Computed values

O-deficient, Ho-doped monoclinic HfO2 (P21/c), 12.5% of cation sites holding Ho and 3.12% of O sites empty for charge neutrality, stress-free, Hf28Ho4O62 SQS supercell, one configuration / r2SCAN+rVV10 / effective CN of Ho 6.6 / mean bond length at Ho sites 2.274 Å / effective CN of Hf 6.5 / mean bond length at Hf sites 2.120 Å / effective CN of O 3.4 / mean bond length at O sites 2.133 Å